First-principles data

Q: What does DFT (r2SCAN) give for Mg₃Pd₂In₂ (space group R3̄m)?
A: The absorption of a small sphere in water (400 to 700 nm) is 17 μm²/μm³ and the absorption of a small sphere in water (700 to 1350 nm) is 3.8 μm²/μm³.

Task: estimate the DFT (r2SCAN) result for V₅Rh₄Ir (space group P4/mmm).
Answer: absorption of a small sphere in water (400 to 700 nm) 7.7 μm²/μm³ and absorption of a small sphere in water (700 to 1350 nm) 3.7 μm²/μm³

Q: What does r²SCAN+rVV10 give for Y₄Bi₂AsTe (space group P2/m)?
A: The absorption of a small sphere in water (400 to 700 nm) is 10 μm²/μm³ and the absorption of a small sphere in water (700 to 1350 nm) is 5.5 μm²/μm³.

Task: estimate the DFT (r2SCAN) result for La2Pd5Ge2 (space group P4/mmm).
Answer: absorption of a small sphere in water (400 to 700 nm) 19 μm²/μm³ and absorption of a small sphere in water (700 to 1350 nm) 5.3 μm²/μm³

Q: What does DFT (r2SCAN) give for ZrCu₄Ge₂ (space group P4₂/mnm)?
A: The absorption of a small sphere in water (400 to 700 nm) is 14 μm²/μm³ and the absorption of a small sphere in water (700 to 1350 nm) is 6.2 μm²/μm³.

Q: What does DFT (r2SCAN) give for CoNiPt₆ (space group P4/mmm)?
A: The absorption of a small sphere in water (400 to 700 nm) is 11 μm²/μm³ and the absorption of a small sphere in water (700 to 1350 nm) is 2.6 μm²/μm³.

Q: What does DFT (r2SCAN) give for Y₄ScRh₅ (space group P4/mmm)?
A: The absorption of a small sphere in water (400 to 700 nm) is 23 μm²/μm³ and the absorption of a small sphere in water (700 to 1350 nm) is 6.1 μm²/μm³.

Q: What does r²SCAN+rVV10 give for RbPbBi (space group Imm2)?
A: The absorption of a small sphere in water (400 to 700 nm) is 34 μm²/μm³ and the absorption of a small sphere in water (700 to 1350 nm) is 3.3 μm²/μm³.

Task: estimate the DFT (r2SCAN) result for YOsPO (space group P4/nmm).
Answer: absorption of a small sphere in water (400 to 700 nm) 13 μm²/μm³ and absorption of a small sphere in water (700 to 1350 nm) 5.3 μm²/μm³

Task: estimate the DFT (r2SCAN) result for Sr2CaPd4In3 (space group P-4m2).
Answer: absorption of a small sphere in water (400 to 700 nm) 33 μm²/μm³ and absorption of a small sphere in water (700 to 1350 nm) 5.9 μm²/μm³

Task: estimate the DFT (r2SCAN) result for Tb2B2C3 (space group Cmmm).
Answer: absorption of a small sphere in water (400 to 700 nm) 18 μm²/μm³ and absorption of a small sphere in water (700 to 1350 nm) 6.9 μm²/μm³

Task: estimate the DFT (r2SCAN) result for GaAlSn (space group F-43m).
Answer: absorption of a small sphere in water (400 to 700 nm) 13 μm²/μm³ and absorption of a small sphere in water (700 to 1350 nm) 1.1 μm²/μm³

Task: estimate the DFT (r2SCAN) result for Sc₆ZnGa₅ (space group Cmmm).
Answer: absorption of a small sphere in water (400 to 700 nm) 13 μm²/μm³ and absorption of a small sphere in water (700 to 1350 nm) 3.0 μm²/μm³

Task: estimate the DFT (r2SCAN) result for Ca₂Rh₄GaSn₃ (space group P4̄m2).
Answer: absorption of a small sphere in water (400 to 700 nm) 26 μm²/μm³ and absorption of a small sphere in water (700 to 1350 nm) 5.2 μm²/μm³

Q: What does DFT (r2SCAN) give for Cr3Si-type Ti₃Pt?
A: The absorption of a small sphere in water (400 to 700 nm) is 18 μm²/μm³ and the absorption of a small sphere in water (700 to 1350 nm) is 3.2 μm²/μm³.

Q: What does r²SCAN+rVV10 give for SrCaRhZn (space group R3m)?
A: The absorption of a small sphere in water (400 to 700 nm) is 29 μm²/μm³ and the absorption of a small sphere in water (700 to 1350 nm) is 9.9 μm²/μm³.

Q: What does DFT (r2SCAN) give for Sr₂Pt₄AgSi₃ (space group P4̄m2)?
A: The absorption of a small sphere in water (400 to 700 nm) is 25 μm²/μm³ and the absorption of a small sphere in water (700 to 1350 nm) is 6.6 μm²/μm³.

Task: estimate the DFT (r2SCAN) result for Sc2MoC3 (space group Pbam).
Answer: absorption of a small sphere in water (400 to 700 nm) 16 μm²/μm³ and absorption of a small sphere in water (700 to 1350 nm) 6.4 μm²/μm³

Task: estimate the DFT (r2SCAN) result for Mg2Ni5Si4 (space group Fmmm).
Answer: absorption of a small sphere in water (400 to 700 nm) 18 μm²/μm³ and absorption of a small sphere in water (700 to 1350 nm) 6.0 μm²/μm³

Task: estimate the DFT (r2SCAN) result for TiZn₂Si (space group P4/mmm).
Answer: absorption of a small sphere in water (400 to 700 nm) 12 μm²/μm³ and absorption of a small sphere in water (700 to 1350 nm) 6.5 μm²/μm³

Task: estimate the DFT (r2SCAN) result for Mg2NiCuGe2 (space group Ibam).
Answer: absorption of a small sphere in water (400 to 700 nm) 21 μm²/μm³ and absorption of a small sphere in water (700 to 1350 nm) 7.1 μm²/μm³

Task: estimate the DFT (r2SCAN) result for NbFeRh₆ (space group P4/mmm).
Answer: absorption of a small sphere in water (400 to 700 nm) 7.0 μm²/μm³ and absorption of a small sphere in water (700 to 1350 nm) 2.7 μm²/μm³

Task: estimate the r²SCAN+rVV10 result for Eu₄Bi₂O (space group I4/mmm).
Answer: absorption of a small sphere in water (400 to 700 nm) 10 μm²/μm³ and absorption of a small sphere in water (700 to 1350 nm) 6.0 μm²/μm³

Task: estimate the DFT (r2SCAN) result for Sc₆SiP₂Te₃ (space group C2/m).
Answer: absorption of a small sphere in water (400 to 700 nm) 13 μm²/μm³ and absorption of a small sphere in water (700 to 1350 nm) 6.4 μm²/μm³